Simulation summary

Compound, Space group, System, Theory, Result, measured
Nb₃As, #86, -, r2SCAN+rVV10, volumetric mass density 8.52 g/cm3; E_compound − E_competing phases -30 meV atom⁻¹; cohesive energy Ec 6.37 eV/atom; DOS at the Fermi level 0.60 per eV per atom, -
Ti5NbC3, C2/m, no spin, r2SCAN meta-GGA, volumetric mass density 5.09 g/cm3; cohesive energy Ec 6.56 eV/atom; DOS at the Fermi level 0.517 per eV per atom, -
Cu₃O(BO₃)F, #14, -, r2SCAN meta-GGA, volumetric mass density 5.15 g/cm3; cohesive energy Ec 4.75 eV/atom, -
orthorhombic perovskite TbCoO₃, -, -, r2SCAN+rVV10, volumetric mass density 8.68 g/cm3; E_compound − E_competing phases -47 meV atom⁻¹, -
Au₈Zn₂Sb, #167, -, r2SCAN meta-GGA, volumetric mass density 15.49 g/cm3; E_compound − E_competing phases 65 meV atom⁻¹; cohesive energy Ec 3.01 eV/atom; DOS at the Fermi level 0.24 per eV per atom, -
rocksalt TaC, #225, -, r2SCAN meta-GGA, volumetric mass density 14.43 g/cm3; E_compound − E_competing phases -30 meV atom⁻¹; cohesive energy Ec 8.47 eV/atom; DOS at the Fermi level 0.30 per eV per atom, "density = 14.5 g/cm³ (cubic, 293 K), cohesive energy = 8.49 eV per atom (NaCl type)"
mu-Nb₇Co₆, -, -, r2SCAN meta-GGA, volumetric mass density 8.92 g/cm3; E_compound − E_competing phases 41 meV atom⁻¹; cohesive energy Ec 5.72 eV/atom; DOS at the Fermi level 0.94 per eV per atom, -
Ni3In2Se2, R-3m, -, r2SCAN+rVV10, volumetric mass density 7.94 g/cm3; E_compound − E_competing phases 0 meV atom⁻¹; cohesive energy Ec 4.01 eV/atom; DOS at the Fermi level 0.53 per eV per atom, -
TaMo₂O₆, #102, -, r2SCAN+U, volumetric mass density 7.30 g/cm3; E_compound − E_competing phases 16 meV atom⁻¹, -
CaIrSn₂, #63, -, r2SCAN meta-GGA, volumetric mass density 8.77 g/cm3; E_compound − E_competing phases -47 meV atom⁻¹; cohesive energy Ec 4.56 eV/atom; DOS at the Fermi level 0.35 per eV per atom, -
Sc5SiTe4, R-3m, -, r2SCAN+rVV10, volumetric mass density 5.20 g/cm3; E_compound − E_competing phases 13 meV atom⁻¹; cohesive energy Ec 4.86 eV/atom; DOS at the Fermi level 0.49 per eV per atom, -
Ni2HfGa, Fm-3m, -, r2SCAN meta-GGA, volumetric mass density 11.15 g/cm3; E_compound − E_competing phases 55 meV atom⁻¹; cohesive energy Ec 5.20 eV/atom; DOS at the Fermi level 0.68 per eV per atom, -